Computed values

| Crystal | Case | Theory | Remark | Electron injection barrier shift (positive = EWF increase) [eV] |
|---|---|---|---|---|
| V_O in a TaN(001)/a-Al2O3/TaN(001) stack | 3.9 Å from the electrode's outer plane at interface 1, in the amorphous Al2O3, at a site bonded to 4 Al, 8.0×10¹³ per cm² | DFT-HSE06 | one site in one model; includes another atom's leaving its site; includes a wider rearrangement of the stack; only its sign was checked against measurements | -0.05 |
| Al substituting for Hf in a stack of amorphous HfO2 sandwiched between TaN(001) electrodes, with 4.8 nm⁻² of excess O | 2.7 Å from the electrode's outer plane at interface 1, at a site bonded to 1 N + 6 O, 8.0×10¹³ per cm² | DFT-HSE06 | one site in one model; includes a wider rearrangement of the stack; only its sign was checked against measurements | 0.10 |
| interstitial O in a stack of orthorhombic Hf0.5Zr0.5O2 between TiN(111) electrodes | 2.6 Å inside the electrode from interface 1, 6.3×10¹³ per cm² | DFT-HSE06 | one site in one model; only metastable here; the oxide holds a little charge at the Fermi level; run without spin; only its sign was checked against measurements | -0.01 |
| O on N's site in a stack of monoclinic HfO2(010) between TiN(001) electrodes with 3.7 more O per nm² | in the electrode's outer plane at interface 1, at a site bonded to 5 Ti, 9.4×10¹³ per cm² | DFT-HSE06 | one site in one model; only its sign was checked against measurements | -0.01 |
| Mo on Hf's site in a stack of monoclinic HfO2(010) between Mo(110) electrodes with 5.6 more O per nm² | 3.2 Å from the electrode's outer plane at interface 1, in the monoclinic HfO2, at a site bonded to 7 O, 9.4×10¹³ per cm² | DFT-PBEsol | one site in one model; only its sign was checked against measurements | 0.00 |
| F interstitial in a Ti3AlC(001)/monoclinic HfO2(001)/Ti3AlC(001) stack | 2.0 Å from the electrode's outer plane at interface 1, 7.5×10¹³ per cm² | DFT-r2SCAN | one site in one model; only its sign was checked against measurements | 0.02 |
| C on O's site in a stack of amorphous HfO2 between Pt(111) electrodes | 1.2 Å from the electrode's outer plane at interface 1, at a site bonded to 2 Hf + 1 Pt, 9.9×10¹³ per cm² | DFT-PBEsol | one site in one model; the defect moves or rebonds away from this site; includes another atom's leaving its site; includes a wider rearrangement of the stack; only its sign was checked against measurements | 0.06 |
| interstitial-type O defect in an electrode/dielectric/electrode stack of TiN(001) and amorphous Ta2O5 with 5.2 more O per square nanometre | 2.3 Å inside the electrode from interface 1, 8.6×10¹³ per cm² | DFT-PBEsol | one site in one model; the defect moves or rebonds away from this site; includes a wider rearrangement of the stack; only its sign was checked against measurements | -0.06 |
| Al site occupied by Ti in a stack of amorphous Al2O3 between two TiN(001) contacts | 2.0 Å from the electrode's outer plane at interface 1, at a site bonded to 4 O, 8.6×10¹³ per cm² | DFT-HSE06 | one site in one model; the defect moves or rebonds away from this site; includes a wider rearrangement of the stack; another form of the defect shifts it differently; only its sign was checked against measurements | 0.66 |
| W vacancy in a stack of amorphous Al2O3 between W(110) electrodes with 6.2 more O per nm² | in the electrode's outer plane at interface 1, at a site bonded to 2 O + 6 W, 8.8×10¹³ per cm² | DFT-r2SCAN | one site in one model; includes a wider rearrangement of the stack; only its sign was checked against measurements | 0.36 |
| interstitial O in a stack of amorphous HfO2 between W(110) electrodes with 6.2 more O per nm² | 1.3 Å from the electrode's outer plane at interface 1, 8.8×10¹³ per cm² | LAK | one site in one model; includes a wider rearrangement of the stack; only its sign was checked against measurements | -0.03 |
| Al_Ti substitutional defect in the TiN(001)/m-ZrO2(010)/TiN(001) heterostructure with 5.5 O/nm² in excess | 1.0 Å from the electrode's outer plane at interface 1, at a site bonded to 5 N + 1 O, 9.2×10¹³ per cm² | LAK | one site in one model; the defect moves or rebonds away from this site; only its sign was checked against measurements | -0.06 |